DFT results

* acetylacetone (enol) adsorbed on bare WC(0001), ending in W, molecular adsorption, coverage 1.14 nm⁻²: rev-vdW-DF2 shortest adsorbate–surface O–W distance 2.07 Å